First-principles data

HSE predicts that the (100) facet of tetragonal Cl<sub>4</sub>IRb<sub>5</sub> in I4/mmm, No. 139 (d<sub>slab</sub> = 9.6 Å) has an electron affinity of 1.28 eV.
GGA-PBEsol gives a neutral Br vacancy in a sheet of BiSeBr (36-atom cell) (remark: doubtful) an electron affinity of 4.98 eV.